| compound | space group | theory | density of states at the Fermi energy [per eV per atom] |
|---|---|---|---|
| orthorhombic Sr₂Au₆SnSi | Pmmn, No. 59 | r2SCAN | 0.36 |
| monoclinic BaPt₂Si₂ | C2/m, No. 12 | r2SCAN | 0.28 |
| cubic VCoNiZn | F4̄3m, No. 216 | r2SCAN | 0.26 |
| hexagonal Zr₆CoGa₂H₁₀ | P6̄2c, No. 190 | r2SCAN | 0.16 |
| orthorhombic CoRh₁₄Pt | Amm2, No. 38 | r2SCAN | 1.32 |
| tetragonal CaAgGa₂Al | I4̄m2, No. 119 | r2SCAN | 0.35 |
| tetragonal Sc₄GeCAs | I4mm, No. 107 | r2SCAN | 0.64 |
| orthorhombic Ni₃Rh₄ | Immm, No. 71 | r2SCAN | 1.13 |
| rhombohedral BaMgIn₂ | R3̄m, No. 166 | r2SCAN | 0.51 |
| Mg14AlBi | Amm2 | r2SCAN | 0.34 |
| orthorhombic BaCa₄Pd₂ | Ima2, No. 46 | r2SCAN | 0.66 |
| Y3Ga3Al2 | Cmcm | r2SCAN | 0.50 |